[ωB97M-V//ωB97X-D3(BJ)] dissociative electron capture by gaseous CF3SO3H to give CF3SO3 + H⁻, parent molecule: trifluoromethanesulfonic acid (remark: not checked against measurements): thermochemical reaction threshold ΔE(0 K) = 3.94 eV
[transition-state theory on r2SCAN+rVV10] pristine (100) surface of TiN, reaction Ru(EtCp)(dmpd) → Ru(EtCp)* + dmpd* (Ru(EtCp)(dmpd) = (2,4-dimethylpentadienyl)(ethylcyclopentadienyl)ruthenium) at a full inhibitor layer of acetylacetone (enol) (bound by Hacac → C5H7O2* + ½ H2; 3.4 per nm²), less one molecule per cell,, 1.78 nm² cell, gas at 10 Pa (remark: not checked against measurements; from a constrained structure, not a true saddle; with estimated vibrations): decadic logarithm of the reaction probability per incident molecule at 250 °C = -48.2